First-principles data

crystal  functional  remark  dissociation energy (T = 0 K) [eV]
Zn(CF₃)⁺ → Zn⁺ + CF₃ (gas phase)  ωB97M-V//ωB97X-D3(BJ)  not checked against measurements  1.97